[r2SCAN on r2SCAN+rVV10 geometries] clean (100) surface of TiN, surface Ti atom (bonded to 5 N, and to Al of the adsorbate; 0.1 Å below the adsorbate-free surface's top heavy atom) beside the adsorbed product of the step AlMe2Cl → AlMeCl* + Me*, surface coverage 0.86 nm⁻² (remark: the program warned about the relaxation's electronic state; the product may have lower forms): ground-state QTAIM charge of Ti = 1.61 e, Bader atomic charge q(Ti) in the core-hole final state, hole charge counted = 1.21 e
[r2SCAN on r2SCAN+rVV10 geometries] hydroxylated anatase TiO2(001) slab with 4.7 terminally bound OH per nm² of surface, surface Ti atom (bonded to 5 O, and to N of the adsorbate; 1.5 Å below the adsorbate-free surface's top heavy atom) beside intact adsorbed SiMe2(NMe2)2, surface coverage 0.78 nm⁻² (remark: the real surface's full reconstruction is left out; at best metastable, as a reacted form is lower; less sure, as electrons probably drifted into a level that the hole pulls down): Bader atomic charge q(Ti) in the core-hole final state, hole charge counted = 2.07 e